Calculated properties

Formula & Method & Remark & Trap level E$_{t}$ − E$_{v}$ (0/1+) [eV] & Trap depth E$_{c}$ − E$_{t}$ (0/1+) [eV] & Absolute (+1/0) transition level (vacuum level = 0) [eV] & Trap level E$_{t}$ − E$_{v}$ (1-/0) [eV] & Trap depth E$_{c}$ − E$_{t}$ (1-/0) [eV] & Absolute (0/-1) transition level (vacuum level = 0) [eV] \\
\hline
Si on Mo's site in free-standing monolayer MoSi2N4 & dielectric-dependent range-separated hybrid r2SCAN & such values missed their lab check & 0.42 & 2.43 & -5.61 & 1.32 & 1.53 & -4.70 \\